| formula | system | method | remark | ¹⁷O quadrupolar coupling constant C_Q [MHz] |
|---|---|---|---|---|
| underdense amorphous InGaZnO4 of density 4.75 g/cm³ | O atom (bonded to 3 Ga at 1.90 to 1.97 Å), quenched structure 1, no defects | LAK on r2SCAN geometries | such values missed their lab check; a learned potential made the glass | 4.81 |